| compound | symmetry | system | theory | result |
|---|---|---|---|---|
| wurtzite indium nitride | - | F incorporated on the N sublattice (FN), net charge +2 e | DFT (r2SCAN) | distance from F to In (the 3 nearest In) 2.41 Å; stretching force constant between F and In (the 3 nearest In) 0.3 eV/Å²; distance from F to In (the 4th nearest In) 2.47 Å; stretching force constant between F and In (the 4th nearest In) -0.1 eV/Å² |
| bixbyite indium oxide | Ia3̄, #206 | F incorporated on the O sublattice (FO), net charge +1 e | DFT (PBEsol) | distance from F to In (the nearest In) 2.23 Å; stretching force constant between F and In (the nearest In) 2.8 eV/Å²; distance from F to In (the 2nd nearest In) 2.30 Å; stretching force constant between F and In (the 2nd nearest In) 1.5 eV/Å²; distance from F to In (the 3rd nearest In) 2.36 Å; stretching force constant between F and In (the 3rd nearest In) 0.7 eV/Å² |